Computed values

With HSE06 hybrid DFT, we obtain for near-interface V_N, SiO2 on the polar faces of GaN (5.9 Å into GaN from interface 2, N-face GaN (000-1) / SiO2, 4-fold Ga coordination) (remark: one site in one model) a total spin magnetization in charge state +2 of 1 μ_B, a shortest Ga–Ga internuclear distance across the vacancy with defect charge q = +2 of 3.47 Å and a peak single-atom spin from Hirshfeld population analysis, on Ga, in the +2 charge state of 0.15 μ_B.

Calculations on W(NtBu)2(NMe2)2 adsorbed on bare Mo(110) (molecular adsorption, coverage 0.65 nm⁻²) with rev-vdW-DF2 (remark: partly dissociated, with a bond stretched by over 18%; at best metastable, as a reacted form is lower in r2SCAN+rVV10) yield a shortest bond from adsorbate W to surface Mo of 2.68 Å.